DFT results

formula & system & method & remark & result \\
\hline
fluorinated wurtzite ZnO(0001), with 5.6 bridging F per nm² & recoil ejection of F from the surface, 5.553 eV F recoil perpendicular to and away from the surface, site 0.01 Å below the outermost atom, 3 F–Zn surface bonds, cell area 1.08 nm², 0 K, one run & r2SCAN molecular dynamics & the fragment may still share charge with the slab where its flight was stopped & force pulling the F atom back toward the surface at 7.32 fs 2.13 eV/Å; force pulling the F atom back toward the surface at 15.45 fs 2.26 eV/Å; force pulling the F atom back toward the surface at 23.26 fs 1.86 eV/Å; force pulling the F atom back toward the surface at 34.26 fs 1.08 eV/Å; force pulling the F atom back toward the surface at 46.98 fs 0.57 eV/Å \\
fluorinated α-Al2O3(0001), with 5.1 terminal F and 5.1 bridging F per nm² & recoil ejection of F from the surface, kick along the outward normal to the F atom, which has 3 F-Al bonds to the surface and lies 2.33 Å below the highest atom, 1.37 nm² cell at 0 K, one trajectory after a recoil of 14.99 eV & r2SCAN molecular dynamics & - & force pulling the F atom back toward the surface at 45.65 fs 1.13 eV/Å; force pulling the F atom back toward the surface at 58.72 fs 0.52 eV/Å; force pulling the F atom back toward the surface at 71.16 fs 0.27 eV/Å \\